Formula, Symmetry, System, Method, Result
BiTa3S6, P63/mcm, temperature: 300, r2SCAN, "highest principal lattice thermal conductivity (LTC) at 300 K from an r2SCAN phonon BTE calculation 12.07 W/mK; isotope-pure κph at T = 300 K, averaged over directions (BTE, r2SCAN) 9.13 W/mK; relative weight of four-phonon processes in the scattering of heat-conducting phonons at 300 K (r2SCAN Boltzmann transport) 9.4 %; mean free path above which phonons carry half of the heat at 300 K (Boltzmann transport, r²SCAN) 61.1 nm; r2SCAN phonon thermal conductivity in the a direction at 300 K from Boltzmann transport theory 12.07 W/mK; lattice thermal conductivity along the b axis at 300 K (BTE, r2SCAN) 12.07 W/mK"
HfSnO4, P21212, -, r2SCAN, highest principal lattice thermal conductivity (LTC) at 300 K from an r2SCAN phonon BTE calculation 15.28 W/mK